{"compound": "ordered HfS1.5Se0.5", "space_group": "No. 6", "method": "HSE06", "calculated lowest direct band-gap energy E_dir [eV]": 1.766}
{"compound": "In2AlNAs2", "space_group": "P3m1", "system": "on the lattice of In2AlNSb2", "method": "r2SCAN", "lowest ω_opt(Γ) (< 0 if imaginary) [cm⁻¹]": 47.94}
{"compound": "AuSn2Sb", "space_group": "No. 166", "system": "under biaxial strain of +2% in the (0001) plane", "method": "HSE06", "calculated band-gap energy [eV]": 0.00}
{"compound": "Si3Ge2Sn", "space_group": "P3m1", "system": "-1.6% uniaxial strain along [0001]", "method": "PBEsol", "volume per atom [Å^3/atom]": 22.8}